Computed values

[PBE] LiIrSn4 [I422]: ρ = 8.95 g/cm^3, energy relative to the most stable decomposition products = 120 meV per atom, cohesive energy = 3.78 eV/atom, density of states at the Fermi level = 0.47 per eV per atom
[r²SCAN] Na2Ta3Se9 [Pm], no spin: formation energy from the elements = -0.87 eV/atom
[r²SCAN] AlPtSi [F-43m, No. 216]: net magnetic moment μ = 0.00 μB per atom
[a study of an altermagnet's splitting in HSE06 (with r2SCAN+U+rVV10's k-mesh correction)] Cr₂Cs₂Cl₅F [Cc, No. 9] (remark: from a coarse k-mesh): average altermagnetic splitting ⟨ΔE⟩ from HSE06 = 0.057 eV
[PBEsol against the same structure] FeBO3 [Pnma], compare: structure: PBEsol energy above the lower-energy polymorph reported for this attempt = 30 meV per atom
[PBE] Ir₂W₇Ca [P4/mmm, No. 123]: formation energy from the elements = -0.03 eV/atom
[r2SCAN+U] NiCs₃Cl₅ [P2₁/m, No. 11]: net magnetic moment μ = 0.00 μB per atom
[r²SCAN] A15 Mo3Si [Pm-3n]: calculated band-gap energy = 0.00 eV; vs experiment: band gap 0 eV (a metal, no gap)
[r2SCAN+rVV10] LaAuO₆Se [P-1, No. 2]: formation energy from the elements = -1.49 eV/atom
[r²SCAN] AuTm₃N [Cmcm, No. 63]: ρ = 11.88 g/cm^3, density of states at the Fermi level = 0.601 per eV per atom
[r2SCAN+rVV10] Eu2PO3N [P-3m1]: average volume per atom = 14.2 Å^3/atom
[r2SCAN+rVV10] HgBaGeS₄ [Ama2, No. 40]: average volume per atom = 26.5 Å^3/atom
[r2SCAN linear response] Mn₇Pb₂O₉ [Imm2, No. 44], transition: Curie: Curie-Weiss temperature from linear response = -1216 K
[r2SCAN+rVV10] AgLuTe₂ [P2/m, No. 10]: formation energy from the elements = -0.97 eV/atom
[r2SCAN+rVV10] Nd₂SrSe₄ [I-42d, No. 122]: average volume per atom = 26.0 Å^3/atom
[r²SCAN] CdEuSi [P-6m2, No. 187]: maximum atomic magnetic moment μ_max = 6.86 μB, net magnetization = 1.09 T, unsigned degree of spin polarisation at EF = 79 %, energy by which FM order is favored over the best competing order = 27 meV per magnetic atom
[r2SCAN+rVV10] Cu₃KS₂ [P-3m1, No. 164]: net magnetic moment μ = 0.00 μB per atom
[r²SCAN] ThGeSb [P4/nmm, No. 129]: ρ = 8.64 g/cm^3, energy relative to the most stable decomposition products = 167 meV per atom, cohesive energy = 4.77 eV/atom, density of states at the Fermi level = 0.51 per eV per atom
[r2SCAN+rVV10] Th₂IBrCl₆ [C2, No. 5]: ρ = 4.67 g/cm^3, energy relative to the most stable decomposition products = 49 meV per atom, cohesive energy = 4.67 eV/atom
[r2SCANh] Lu2S3 [R-3c]: formation energy from the elements = -2.36 eV/atom
[r2SCAN+rVV10] MgBaS₂ [R-3m, No. 166]: ρ = 3.85 g/cm^3, energy relative to the most stable decomposition products = 144 meV per atom, cohesive energy = 4.48 eV/atom
[r2SCAN, by a search for non-collinear orders] Fe₃Mg₂KS₇ [R3m, No. 160]: net moment μ_net with unconstrained spin directions = 0.00 μB per formula unit
[PBE] zircon-type scandium orthophosphate [I4₁/amd, No. 141]: ρ = 3.58 g/cm^3, energy relative to the most stable decomposition products = -109 meV per atom, cohesive energy = 6.22 eV/atom; vs experiment: density 3.7 g/cm³ (tetragonal)
[r²SCAN] MnSrPF [P4/nmm, No. 129]: calculated smallest valence-to-conduction band separation at the same k-point = 1.35 eV
[AFQMC on cohesion (with the RPA's size correction)] alpha-beryllia: cohesive energy from auxiliary-field quantum Monte Carlo = 6.20 eV/atom, relative correlation contribution to the cohesive energy = 24 %; vs experiment: cohesive energy 6.09 eV per atom
[HSE06] CuTlCs₂F₆ [Fm-3m, No. 225]: calculated band-gap energy = 2.33 eV
[r2SCAN+rVV10] ZnTl₃Cl₅ [Fm-3m, No. 225]: average volume per atom = 33.2 Å^3/atom
[r²SCAN] LuCoIn5 [P4/mmm]: formation energy from the elements = -0.24 eV/atom
[PBE] U₃SrK₄O₁₂ [Im-3m, No. 229]: net magnetic moment μ = 0.00 μB per atom
[r²SCAN] IrRh₂Ba₂B₂ [Cmcm, No. 63]: B0 = 116 GPa
[HSEsol] thallium hafnium chloride (Tl₂HfCl₆) [Fm-3m, No. 225]: formation energy from the elements = -1.65 eV/atom
[r²SCAN] Au₃Ho [C2/m, No. 12]: B0 = 119 GPa